| formula | symmetry | case | functional | remark | result |
|---|---|---|---|---|---|
| ZnReS4 | P2/m | - | r2SCAN | doubtful: it includes the strain energy of another functional's geometry | E_f -0.33 eV atom⁻¹ |
| LiCNS | P63mc | - | PBEsol | - | hole effective mass (harmonic mean over directions) 1.584 m₀; G_VRH 4.99 GPa; Young's modulus E in the Hill approximation 13.59 GPa; elastic constant C11 16.93 GPa; elastic constant C12 11.36 GPa |
| La2FeAlO6 | R-3 | -1% (0001) biaxial strain | MACE-MPA-0 (machine-learned potential) | - | E_strained − E_unstrained 2.566 meV/atom; average in-plane normal stress (+ tensile, − compressive) -3.506 GPa |
| Li2BiNbO6 | R-3 | at a pressure of 2 GPa | r2SCAN | - | hole effective mass (harmonic mean over directions) 2.220 m₀ |